Calculated properties

Task: estimate the rev-vdW-DF2//r²SCAN+rVV10 result for the reaction MoCl5 → MoCl4* + Cl* at a full inhibitor layer of butanethiol (bound by BuSH + OH* → C4H9S* + H2O; 2.7 per nm²), less one molecule per cell, on amorphous TiO2 with 4.1 OH per nm² (1.46 nm² cell) (remark: not checked against measurements; one patch of a glass that a learned potential made).
Answer: energy of the adsorbed products relative to the separated reactants -1.27 eV